| compound | space group | case | theory | remark | configuration-coordinate difference ΔQ between the q = +5 and q = +4 equilibrium geometries [amu^½ Å] | peak atomic displacement for the +5/+4 charge-state pair [Å] |
|---|---|---|---|---|---|---|
| monoclinic HfO2 | P21/c | As on O's site, on the O site with 4 Hf neighbours at a mean 2.20 Å, net spin 0 μB at charge +5 and 1 μB at charge +4, in a metastable form at charge +5 | HSE06 | it has rearranged away from the named sites; one charge is never the lowest (negative U); an unsure charge correction | 7.46 | 0.59 |